Computed values

A sheet of diantimony triselenide was studied in PW91, where its ionization energy equals 5.25 eV.
Within DFT (PBEsol), ordered PbS0.8Se0.2(11-20) surface in R-3m (8.4 Å film) is found to have an ionization energy of 4.63 eV.